Ru7Zr4P6 (Im-3m) was studied in DFT-r2SCAN, where its free-carrier plasma energy without interband screening equals 1.85 eV, its lowest plasmon energy equals 21.31 eV, its total solar absorptance of an opaque surface equals 48 %, its T_lum (film thickness 10 nm) equals 19 % and its mean ε2 over 800–2500 nm (interband only, no Drude term) equals 19.
AgCu3Ca2As4 (P-4m2) was studied in DFT-r2SCAN, where its free-carrier plasma energy without interband screening equals 4.25 eV, its lowest unscreened intraband plasma energy over electric-field directions equals 2.29 eV, its lowest plasmon energy equals 14.80 eV, its total solar absorptance of an opaque surface equals 49 %, its T_lum (film thickness 10 nm) equals 35 % and its hyperbolic bandwidth equals 0.74 eV.
Within DFT-r2SCAN, SnInAg5 (P4/mmm) is found to have a free-carrier plasma energy without interband screening of 7.64 eV, a lowest unscreened intraband plasma energy over electric-field directions of 7.54 eV, a lowest plasmon energy of 8.43 eV, a localised surface plasmon Q factor (−ε_1/ε_2) for 633 nm light of 1.4, a total solar absorptance of an opaque surface of 20 % and a T_lum (film thickness 10 nm) of 37 %.
Within DFT-r2SCAN, InCuPt6 (P4/mmm) is found to have a free-carrier plasma energy without interband screening of 5.75 eV, a lowest plasmon energy of 23.81 eV, a localised surface plasmon Q factor (−ε_1/ε_2) for 633 nm light of 0.46, a total solar absorptance of an opaque surface of 30 %, a T_lum (film thickness 10 nm) of 21 % and a hyperbolic bandwidth of 0.00 eV.
SnAuLi6 (R-3m) was studied in DFT-r2SCAN, where its free-carrier plasma energy without interband screening equals 4.35 eV, its lowest unscreened intraband plasma energy over electric-field directions equals 2.96 eV, its lowest plasmon energy equals 10.31 eV, its localised surface plasmon Q factor (−ε_1/ε_2) for 633 nm light equals 0.61, its total solar absorptance of an opaque surface equals 39 % and its T_lum (film thickness 10 nm) equals 37 %.
Within DFT-r2SCAN, InCu5Ca (R-3m) is found to have a free-carrier plasma energy without interband screening of 4.71 eV, a lowest unscreened intraband plasma energy over electric-field directions of 4.10 eV, a lowest plasmon energy of 11.51 eV, a localised surface plasmon Q factor (−ε_1/ε_2) for 633 nm light of 1.3, a total solar absorptance of an opaque surface of 27 % and a T_lum (film thickness 10 nm) of 37 %.
PbLa3I3 (I4132) was studied in r²SCAN+rVV10, where its free-carrier plasma energy without interband screening equals 1.64 eV, its lowest plasmon energy equals 1.27 eV, its width Δ(ħω) of the transparency band above the plasmon equals 0.00 eV, its total solar absorptance of an opaque surface equals 67 %, its T_lum (film thickness 10 nm) equals 57 % and its mean ε2 over 800–2500 nm (interband only, no Drude term) equals 11.
AuCo4Ta (F-43m) was studied in DFT-r2SCAN, where its free-carrier plasma energy without interband screening equals 3.10 eV, its lowest plasmon energy equals 17.26 eV, its localised surface plasmon Q factor (−ε_1/ε_2) for 633 nm light equals 0.04, its total solar absorptance of an opaque surface equals 39 %, its T_lum (film thickness 10 nm) equals 19 % and its mean ε2 over 800–2500 nm (interband only, no Drude term) equals 49.
Within DFT-r2SCAN, AgPd2Y (Fm-3m) is found to have a free-carrier plasma energy without interband screening of 6.14 eV, a lowest plasmon energy of 10.58 eV, a localised surface plasmon Q factor (−ε_1/ε_2) for 633 nm light of 0.09, a total solar absorptance of an opaque surface of 37 %, a T_lum (film thickness 10 nm) of 49 % and a mean ε2 over 800–2500 nm (interband only, no Drude term) of 12.
Mg8Ru (I4/mmm) was studied in DFT-r2SCAN, where its free-carrier plasma energy without interband screening equals 4.10 eV, its lowest unscreened intraband plasma energy over electric-field directions equals 3.84 eV, its lowest plasmon energy equals 12.17 eV, its localised surface plasmon Q factor (−ε_1/ε_2) for 633 nm light equals 0.35, its total solar absorptance of an opaque surface equals 31 % and its T_lum (film thickness 10 nm) equals 14 %.
Al2TiZr (P4/mmm) was studied in DFT-r2SCAN, where its free-carrier plasma energy without interband screening equals 3.77 eV, its lowest plasmon energy equals 16.20 eV, its total solar absorptance of an opaque surface equals 43 %, its T_lum (film thickness 10 nm) equals 27 % and its mean ε2 over 800–2500 nm (interband only, no Drude term) equals 38.
Within DFT-r2SCAN, TiGaSb (P4/nmm) is found to have a free-carrier plasma energy without interband screening of 4.30 eV, a lowest unscreened intraband plasma energy over electric-field directions of 2.82 eV, a lowest plasmon energy of 16.53 eV, a total solar absorptance of an opaque surface of 45 %, a T_lum (film thickness 10 nm) of 24 % and a hyperbolic bandwidth of 0.00 eV.
Ba2Pt3 (Cmce) was studied in DFT-r2SCAN, where its free-carrier plasma energy without interband screening equals 2.55 eV, its lowest unscreened intraband plasma energy over electric-field directions equals 1.48 eV, its lowest plasmon energy equals 10.28 eV, its total solar absorptance of an opaque surface equals 54 %, its T_lum (film thickness 10 nm) equals 32 % and its hyperbolic bandwidth equals 0.00 eV.
GaInScCa (P4mm) was studied in DFT-r2SCAN, where its free-carrier plasma energy without interband screening equals 4.56 eV, its lowest unscreened intraband plasma energy over electric-field directions equals 4.45 eV, its lowest plasmon energy equals 12.49 eV, its total solar absorptance of an opaque surface equals 42 %, its T_lum (film thickness 10 nm) equals 20 % and its hyperbolic bandwidth equals 0.00 eV.
Rh2Nb (Cmmm) was studied in DFT-r2SCAN, where its free-carrier plasma energy without interband screening equals 4.15 eV, its lowest unscreened intraband plasma energy over electric-field directions equals 3.52 eV, its lowest plasmon energy equals 9.83 eV, its total solar absorptance of an opaque surface equals 36 %, its T_lum (film thickness 10 nm) equals 10 % and its hyperbolic bandwidth equals 0.00 eV.
PrGeSi (Imma) was studied in DFT-r2SCAN, where its free-carrier plasma energy without interband screening equals 5.11 eV, its lowest unscreened intraband plasma energy over electric-field directions equals 4.28 eV, its lowest plasmon energy equals 14.56 eV, its localised surface plasmon Q factor (−ε_1/ε_2) for 633 nm light equals 0.40, its total solar absorptance of an opaque surface equals 36 % and its T_lum (film thickness 10 nm) equals 24 %.
Within DFT-r2SCAN, Pd6Mg2B (P4/mmm) is found to have a free-carrier plasma energy without interband screening of 4.32 eV, a lowest unscreened intraband plasma energy over electric-field directions of 3.91 eV, a localised surface plasmon Q factor (−ε_1/ε_2) for 633 nm light of 0.42, a total solar absorptance of an opaque surface of 37 %, a T_lum (film thickness 10 nm) of 24 % and a hyperbolic bandwidth of 0.00 eV.
Mg5Rh2Pd (Pbam) was studied in DFT-r2SCAN, where its free-carrier plasma energy without interband screening equals 4.12 eV, its lowest unscreened intraband plasma energy over electric-field directions equals 3.66 eV, its lowest plasmon energy equals 13.31 eV, its localised surface plasmon Q factor (−ε_1/ε_2) for 633 nm light equals 0.06, its total solar absorptance of an opaque surface equals 38 % and its T_lum (film thickness 10 nm) equals 27 %.
Within DFT-r2SCAN, ZrScCS (P-6m2) is found to have a free-carrier plasma energy without interband screening of 3.46 eV, a lowest unscreened intraband plasma energy over electric-field directions of 1.32 eV, a lowest plasmon energy of 0.99 eV, a width Δ(ħω) of the transparency band above the plasmon of 0.00 eV, a total solar absorptance of an opaque surface of 58 % and a T_lum (film thickness 10 nm) of 32 %.
Within DFT-r2SCAN, Ru4Hf3P4 (Immm) is found to have a free-carrier plasma energy without interband screening of 3.38 eV, a lowest unscreened intraband plasma energy over electric-field directions of 2.29 eV, a lowest plasmon energy of 21.92 eV, a total solar absorptance of an opaque surface of 48 %, a T_lum (film thickness 10 nm) of 24 % and a hyperbolic bandwidth of 0.00 eV.
Within DFT-r2SCAN, AuAlSn (P4/nmm) is found to have a free-carrier plasma energy without interband screening of 6.05 eV, a lowest unscreened intraband plasma energy over electric-field directions of 5.91 eV, a lowest plasmon energy of 14.14 eV, a localised surface plasmon Q factor (−ε_1/ε_2) for 633 nm light of 0.03, a total solar absorptance of an opaque surface of 33 % and a T_lum (film thickness 10 nm) of 12 %.
Within DFT-r2SCAN, Zr6AlSb2 (P-62m) is found to have a free-carrier plasma energy without interband screening of 2.00 eV, a lowest unscreened intraband plasma energy over electric-field directions of 1.39 eV, a lowest plasmon energy of 16.54 eV, a localised surface plasmon Q factor (−ε_1/ε_2) for 633 nm light of 0.23, a total solar absorptance of an opaque surface of 46 % and a T_lum (film thickness 10 nm) of 30 %.
Pt4Pd3Co (I4/mmm) was studied in DFT-r2SCAN, where its free-carrier plasma energy without interband screening equals 5.80 eV, its lowest unscreened intraband plasma energy over electric-field directions equals 4.95 eV, its localised surface plasmon Q factor (−ε_1/ε_2) for 633 nm light equals 0.82, its total solar absorptance of an opaque surface equals 25 %, its T_lum (film thickness 10 nm) equals 18 % and its hyperbolic bandwidth equals 0.00 eV.
InRhYb (Pnma) was studied in DFT-r2SCAN, where its free-carrier plasma energy without interband screening equals 3.15 eV, its lowest unscreened intraband plasma energy over electric-field directions equals 2.79 eV, its lowest plasmon energy equals 12.82 eV, its localised surface plasmon Q factor (−ε_1/ε_2) for 633 nm light equals 0.31, its total solar absorptance of an opaque surface equals 38 % and its T_lum (film thickness 10 nm) equals 27 %.
Within DFT-r2SCAN, In2PdSc (I4/mmm) is found to have a free-carrier plasma energy without interband screening of 4.71 eV, a lowest unscreened intraband plasma energy over electric-field directions of 4.66 eV, a lowest plasmon energy of 11.68 eV, a localised surface plasmon Q factor (−ε_1/ε_2) for 633 nm light of 0.42, a total solar absorptance of an opaque surface of 36 % and a T_lum (film thickness 10 nm) of 25 %.
Within DFT-r2SCAN, Y2IrSb (Amm2) is found to have a free-carrier plasma energy without interband screening of 2.34 eV, a lowest unscreened intraband plasma energy over electric-field directions of 0.96 eV, a lowest plasmon energy of 14.27 eV, a total solar absorptance of an opaque surface of 49 %, a T_lum (film thickness 10 nm) of 21 % and a hyperbolic bandwidth of 0.00 eV.
Within DFT-r2SCAN, Sn4InBa (F-43m) is found to have a free-carrier plasma energy without interband screening of 3.63 eV, a lowest plasmon energy of 11.92 eV, a localised surface plasmon Q factor (−ε_1/ε_2) for 633 nm light of 0.92, a total solar absorptance of an opaque surface of 22 %, a T_lum (film thickness 10 nm) of 17 % and a mean ε2 over 800–2500 nm (interband only, no Drude term) of 90.
Y6AgAl5 (Cmmm) was studied in DFT-r2SCAN, where its free-carrier plasma energy without interband screening equals 2.86 eV, its lowest unscreened intraband plasma energy over electric-field directions equals 2.73 eV, its lowest plasmon energy equals 13.12 eV, its localised surface plasmon Q factor (−ε_1/ε_2) for 633 nm light equals 0.03, its total solar absorptance of an opaque surface equals 44 % and its T_lum (film thickness 10 nm) equals 20 %.
Within DFT-r2SCAN, InAu2Tm2 (P4/mbm) is found to have a free-carrier plasma energy without interband screening of 4.24 eV, a lowest unscreened intraband plasma energy over electric-field directions of 3.18 eV, a lowest plasmon energy of 11.86 eV, a localised surface plasmon Q factor (−ε_1/ε_2) for 633 nm light of 0.59, a total solar absorptance of an opaque surface of 36 % and a T_lum (film thickness 10 nm) of 36 %.
Within DFT-r2SCAN, Al4Cu2Hf3 (C2/m) is found to have a free-carrier plasma energy without interband screening of 3.80 eV, a lowest unscreened intraband plasma energy over electric-field directions of 2.95 eV, a lowest plasmon energy of 16.59 eV, a total solar absorptance of an opaque surface of 48 %, a T_lum (film thickness 10 nm) of 29 % and a hyperbolic bandwidth of 0.00 eV.
Within DFT-r2SCAN, Pt2PdCaB (P4/mmm) is found to have a free-carrier plasma energy without interband screening of 4.06 eV, a lowest unscreened intraband plasma energy over electric-field directions of 3.99 eV, a lowest plasmon energy of 13.62 eV, a total solar absorptance of an opaque surface of 46 %, a T_lum (film thickness 10 nm) of 21 % and a hyperbolic bandwidth of 0.00 eV.
In4Au5Ni (C2/m) was studied in DFT-r2SCAN, where its free-carrier plasma energy without interband screening equals 5.57 eV, its lowest unscreened intraband plasma energy over electric-field directions equals 4.95 eV, its lowest plasmon energy equals 9.49 eV, its localised surface plasmon Q factor (−ε_1/ε_2) for 633 nm light equals 0.74, its total solar absorptance of an opaque surface equals 27 % and its T_lum (film thickness 10 nm) equals 26 %.